Computed values

gas-phase dissociative ionization e⁻ + MnEt(CO)5 → Mn(CO)5⁺ + C2H5 + 2 e⁻ / ωB97M-V//ωB97X-D3(BJ) (remark: not checked against measurements) / thermochemical threshold energy at 0 K 8.90 eV
gas-phase dissociative electron attachment e⁻ + Hf(NiPr2)(OMe)3 → Hf(OMe)3 + NiPr2⁻ / r²SCAN-D4//ωB97X-D3(BJ) (remark: not checked against measurements) / thermochemical threshold energy at 0 K 3.04 eV